Computed values

1. TaCo (Cmcm), (010) surface, 8.3 Å film: r²SCAN+rVV10 WF 3.93 eV
2. rhombohedral TiCo2Al2 (R3m): PBEsol (remark: without LO-TO splitting) ω_max(Γ) 353 cm-1
3. orthorhombic InGaSb2 (C222), Cd substituting for In (Cd_In), 1 of 8 replaced: r2SCAN density of states N(E) averaged over approximately E_F ± 0.4 eV 0.360 states/eV per atom
4. orthorhombic Pb2Cd6Se4Te3S (Fmm2): r2SCAN m_h* (harmonic average over directions) 1.414 mₑ
5. (010) orthorhombic Mo6Ag surface (Fmmm), slab thickness = 8.8 Å: r2SCAN density of states N(E) averaged over approximately E_F ± 0.2 eV 0.857 states/eV per atom
6. NpPd2Si2 (I4/mmm): HISS (remark: not the ground state) density of states N(E) averaged over approximately E_F ± 0.2 eV 0.460 states/eV per atom, spin polarization near E_F -18.91 %, largest single-site spin moment (m_max) 3.767 μ_B
7. chalcopyrite CuAlS2, Mo substituting for Al (Mo_Al), 1 of 8 replaced: HSE06 (remark: doubtful: it includes the strain energy of another functional's geometry) ΔE_sub 3.37 eV
8. cubic YScIr6B (F-43m): r²SCAN+rVV10 (remark: doubtful: it includes the strain energy of another functional's geometry) energy of mixing ΔE_mix (reference states: Sc2Ir6B and Y2Ir6B, both in space group Fm-3m) 11.61 meV/atom